Q: What does r2SCAN on HSE06 geometries give for the oxygen–vacancy complex (O$_{i}$–V$_{Si}$) in diamond cubic Si (charge -1, spin 1/2, about C2v symmetry, nucleus: Si with 4 Si at 2.36 to 2.37 Å, 6.08 Å from the atom with the most spin, mean of 2 alike)?
A: The Voronoi spin population of the atom is 0.014 electrons.